First-principles data

With rVV10, we obtain for Ga$_{\mathrm{Pt}}$ in 1T-PtS$_2$ (No. 164) (1 in 9) a substitution energy E$_{sub}$ of -0.09 eV.
With LDA, we obtain for the (010) face of SrPt$_2$InSb (No. 11) (9.0 Å film) (remark: doubtful: it includes the strain energy of another functional's geometry) a surface formation energy of 0.96 J m-2.
With PBEsol, we obtain for the (11$\bar{2}$0) face of ZrAuGa (No. 186) (8.7 Å film) a D(E) averaged from about 0.2 eV below to about 0.2 eV above E$_F$ of 0.813 states/eV per atom.
Calculations on the (010) surface of CaH2PbO2Br2 (Cm) (7.8 Å film) with r²SCAN yield a CBM depth below vacuum of 2.25 eV.